First-principles data

hydrogen interstitial in low-density a-InGaZnO₄ with a density of 4.75 g cm⁻³, S6 (168-atom structural model) by hybrid DFT (HSE06) (remark: a learned potential made the glass; not checked against measurements; the RPA puts such levels lower in energy) → energy below the CB edge at which the formation energies of the most stable +1 site and the most stable -1 site cross (hydride only for charge -1) -0.51 eV, CTL (+1/-1) depth from the CBM, most stable site at each charge -0.13 eV
interstitial O in amorphous In-Ga oxide (In:Ga = 3:1), at a site where it rests at charge 0 as a peroxide ion, with O bonded to In at 2.20 Å, In at 2.24 Å, and O bonded to Ga at 1.89 Å, In at 2.14 Å by hybrid DFT (HSE06) (remark: a learned potential made the glass; not checked against measurements, and a related check on crystals missed; the RPA puts such levels lower in energy; one site in one model) → charge-state transition level (0/2-) under the CBM 0.56 eV
interstitial O in a non-crystalline In-Ga-Zn mixed oxide (In:Ga:Zn = 2:1:1 by moles of metal), site that forms a peroxide in charge state 0, with O–In bond lengths of 2.25 and 2.34 Å for one O and 2.23, 2.29 and 2.30 Å for the other by HISS (remark: a learned potential made the glass; not checked against measurements, and a related check on crystals missed; a single hole may be bound too weakly; one site in one model; a lower form of another sort isn't counted) → charge-state transition level (0/-) under the CBM 0.72 eV, charge-state transition level (-/2-) under the CBM 1.55 eV, charge-state transition level (0/-) referenced to the VBM 2.33 eV, charge-state transition level (-/2-) referenced to the VBM 1.50 eV